Compound; Space group; System; Method; Remark; Result
C-for-Si substitution in the near-interface region of the SiO2/4H-SiC(1-100) stack; -; depth 0.3 Å on the 4H-SiC side of interface 2, 3C+1O coordination; HSE06; "one site in one model; includes a wider rearrangement of the stack; this method missed its lab check"; "ε(+2/0) − E_VBM, 4H-SiC 0.57 eV; +2/0 ionization level below the CBM of 4H-SiC 2.57 eV; Et − Ev (+2/0), a-SiO2 3.06 eV; E_CBM(a-SiO2) − ε(+2/0) 4.41 eV"
theta-TaN(0001) terminated by Ta; -; ordered monolayer of the thiol C10H5F17S (R-SH → RS* + ½ H2, R = 1H,1H,2H,2H-perfluorodecyl), areal density 3.36 nm⁻², 1-molecule supercell; rev-vdW-DF2; this kind of calculation missed its lab check; ML thickness (top atom of uncoated substrate to top atom of film, leaving out H) 13.4 Å
an antiparallel bilayer of CdCl2 on GaSe midway between AbbA BaC and AbbA CbA stacking; -; sites lettered from the bottom, anions in capitals, strained to a common lattice; optB86b-vdW; not checked against measurements; electrostatic potential difference (vacuum above minus vacuum below) 38.4 mV
bare Ta(110); -; "N atom (in C6H18HfN3; bonded to 2 C and Hf, and to Ta of the surface; one of 2 alike) of the adsorbed product of the step Hf(NMe2)4 → Hf(NMe2)3* + NMe2*, coverage 0.81 per nm²"; RPBE ΔSCF on r2SCAN+rVV10 geometries; "not checked against measurements; the product may have lower forms"; N 1s core-level shift relative to N bonded to 2 C and Hf in gas-phase Hf(NMe2)4 (adsorbate-free surface's work function added) 0.47 eV
O dangling bond (backed by two Hf) with F in place of the O near the interface of amorphous HfO2 on monolayer WS2; -; 1.2 Å into the a-HfO2 from interface 1; HSE06+D3(BJ); one site in one model; "spin-only total magnetic moment of the supercell, charge state 0 0.00 μB; nearest-neighbor distance of the F atom, to Hf, charge state 0 2.092 Å; intrinsic atomic orbital (IAO) partial charge of F in charge state 0 -0.52 e"
amorphous mixed oxide of indium, gallium and zinc in the atomic proportions 3:2:1; -; "O atom (bonded to 2 In, 1 Ga and 1 Zn; 3.40 Å from the defect) at an O vacancy with one H 2.4 Å away (charge -1; as H on metal; the missing O was bonded to 1 In, 1 Ga and 2 Zn; the metals nearest to the vacant site are In at 1.7 Å, In at 1.9 Å, Ga at 2.5 Å, In at 2.5 Å and In at 3.4 Å)"; r2SCAN; "such values missed their lab check; a learned potential made the glass; it may ionize in a larger cell; metals trap two of the electrons, and in HSE06 such forms are almost never as stable as charge +1"; "¹⁷O quadrupolar coupling constant C_Q 2.22 MHz; asymmetry parameter η of the electric field gradient tensor 0.76"
the reaction SiH2Cl2* → SiHCl2* + H* on Co/Si-terminated CoSi(100) precovered with 1.3 iPr-amd per nm²; -; 1.56 nm² cell, iPr-amd: N,N'-diisopropylacetamidinate; optB88-vdW//rev-vdW-DF2; "not checked against measurements; it may split as it lands"; energy change of the surface reaction, each species adsorbed on its own -0.07 eV
the aqueous half-reaction [As(C2O4)(OH)4]⁻ + 2 H⁺ + 2 e⁻ ⇌ [As(C2O4)(OH)2]⁻ + 2 H2O; -; ligand, in any protonation state: oxalate; ωB97M-V/C-PCM//B3LYP-D4 with no outer waters; the same calculation in ωB97M-V/SMD missed its lab check; E⁰ vs. standard hydrogen electrode 0.44 V
amorphous Ga-Zn-O with Ga:Zn = 2:1; -; "Ga atom (with a share of the trapped electrons; neighbours O at 1.88, 1.99, 2.09 and 2.12 Å; nearest metal Ga at 2.52 Å; 2.5 Å from the defect) at interstitial H (charge -1; as a hydroxyl; nearest metals Ga at 2.4 Å, Ga at 2.5 Å, Ga at 2.6 Å, Ga at 2.8 Å and Zn at 3.0 Å)"; r2SCAN; "such values missed their lab check; a learned potential made the glass; metals trap two of the electrons; includes a lasting rearrangement of the glass"; "NQCC C_Q for Ga-71 -22.8 MHz; asymmetry parameter η of the electric field gradient tensor 0.38"
the reactant complex of the gas-phase abstraction Al(C2H5)3 + O → Al(C2H4)(C2H5)2 + OH; -; triplet; PBE0-D3(BJ)//ωB97X-D3(BJ); not checked against measurements; enthalpy change from the free reactants at 298 K -204.1 kJ mol⁻¹
hydroxylated h-La2O3(0001) with 10.0 OH nm⁻²; -; "S atom (in SH; bonded to H, and to La of the surface; accepting 5 H bonds from O) of reacted H2S (split into SH (on La) and H (on O)), coverage = 0.83/nm2"; r2SCAN on r2SCAN+rVV10 geometries; "one of several forms of this termination; the surface is metastable, as it has a lower form; other products may be lower"; ground-state Bader charge of S -0.59 e
amorphous mixed oxide of indium, gallium and zinc in the atomic proportions 1:3:2; -; "O atom (neighbours Ga at 1.84 Å (which has 4 O), Zn at 1.90 Å (3 O), Zn at 2.13 Å (4 O), In at 2.37 Å (6 O); 3.01 Å from the defect) at an O vacancy (charge +2; the missing O was bonded to 1 In, 1 Ga and 1 Zn; nearest metals Zn at 2.4 Å, In at 2.9 Å, Ga at 3.2 Å, Ga at 3.3 Å and Ga at 3.4 Å), broadened by 1 eV, energy scale aligned to the experimental peak of ZnO"; LAK with a full core hole on r2SCAN geometries; "not checked against measurements; a learned potential made the glass"; "O K-edge σ_abs at peak 1 of 2 1.18 Mb; O K-edge absorption cross section at the 2nd of 2 peaks 0.39 Mb"
Hhfac adsorbed on Al/Cu-terminated θ-CuAl2(101); -; Hhfac: hexafluoroacetylacetone (enol); rev-vdW-DF2; -; "d(O_ads–Al_surf), shortest 1.77 Å; d(C_ads–Cu_surf), shortest 2.04 Å; longest O-C bond length in the adsorbate 1.51 Å; longest C–C bond in the adsorbed species 1.52 Å; longest C-F bond length in the adsorbate 1.38 Å"
4H-SiC; P6_3mc, #186; gold atom occupying a silicon lattice site, 4H polytype, charge -1, spin 1, on the hexagonal site of Si, about Cs symmetry, nucleus: Si with 4 C at 1.82 to 1.89 Å, 3.16 Å from the atom with the most spin; DD-PBE0 on HSE06 geometries; "the ground state is unsure; the isotropic part lacks core polarization"; "isotropic hyperfine interaction with the ²⁹Si nucleus 6.86 MHz; ²⁹Si anisotropic hyperfine parameter b (with A∥ = a + 2b) 0.20 MHz"
reaction SiH3N(CH3)2* → N(CH3)2* + SiH3* on Si-terminated tetragonal MoSi2(112) precovered with 3.6 (Cp) per nm²; -; 1.65 nm² of surface per periodic cell; harmonic transition-state theory on RPBE//rev-vdW-DF2; "the layer rearranges into a higher form than its reference, and a lower one may exist; the search may have missed a lower arrangement of the layer; may be too fast, as any rise to the separated fragments isn't counted; the reactant is unbound in this method, so this means little"; "log₁₀ of the forward rate constant kf (s⁻¹) at 200 °C -16.4; log₁₀ of the forward rate constant kf (s⁻¹) at 300 °C -11.8; log₁₀ of the forward rate constant kf (s⁻¹) at 400 °C -8.5"
hydroxylated monoclinic HfO2(-111) with terminal and bridging OH densities of 2.3 and 2.3 nm⁻² respectively; -; "band of the bend of OH bonded to Hf and Mo (mixed with the Hf-O stretch of OH bonded to Hf and Mo; the lower in wavenumber of 2 such; one mode per cell) at the reacting site after the step O-MoF5* + H2O → O-MoF4(OH)* + HF (earlier: MoF6 binds at O-H and loses F as HF), cell covering 1.3 square nanometres"; rev-vdW-DF2; "not checked against measurements; other bonds also changed, which the equation doesn't show; the product may have lower forms; less sure, as it couples to atoms that were held"; IR intensity per cell with the field normal to the surface 0.1 km/mol